{"compound": "underdense amorphous InGaZnO4 of density 4.75 g/cm³", "system": "In atom (with a share of the trapped electrons; neighbours O at 2.10, 2.26, 2.31, 2.42 and 2.53 Å; nearest metal Zn at 2.70 Å; 2.94 Å from the defect) at interstitial H (charge -1; as a hydroxyl; nearest metals Zn at 2.5 Å, In at 2.9 Å, Ga at 3.3 Å, Ga at 3.4 Å and Zn at 3.6 Å)", "method": "LAK ΔSCF on r2SCAN geometries", "remark": "not checked against measurements; a learned potential made the glass; it may ionize in a larger cell; metals trap two of the electrons, and in HSE06 such forms are almost never as stable as charge +1; without the cell's charged background, about 0.2 eV higher per unit of positive charge", "core-level In 3d binding-energy shift (relative to its element's mean in the defect-free film) [eV]": -0.63}